Formula & Symmetry & Functional & Result \\
\hline
VAgP$_2$O$_7$ & P2$_1$/c, #14 & r2SCAN+U & single-crystal elastic constant C44 73.7 GPa; single-crystal elastic constant C55 37.0 GPa; single-crystal elastic constant C66 52.8 GPa; single-crystal elastic constant C15 -2.6 GPa; single-crystal elastic constant C25 -14.0 GPa; single-crystal elastic constant C35 3.9 GPa \\
GaSr$_4$Si$_3$ & Pmm2, #25 & r2SCAN meta-GGA & single-crystal elastic constant C44 30.1 GPa; single-crystal elastic constant C55 28.5 GPa; single-crystal elastic constant C66 43.6 GPa \\
Cu$_7$Ge$_3$ & C2/m, #12 & r2SCAN meta-GGA & single-crystal elastic constant C11 171 GPa; single-crystal elastic constant C12 110 GPa; single-crystal elastic constant C13 118 GPa; single-crystal elastic constant C22 183 GPa; single-crystal elastic constant C23 110 GPa; single-crystal elastic constant C33 172 GPa \\
P$_4$S$_6$ & P2$_1$/m, #11 & r2SCAN+rVV10 & single-crystal elastic constant C11 23.5 GPa; single-crystal elastic constant C12 7.6 GPa; single-crystal elastic constant C13 7.1 GPa; single-crystal elastic constant C22 28.8 GPa; single-crystal elastic constant C23 5.9 GPa; single-crystal elastic constant C33 19.3 GPa \\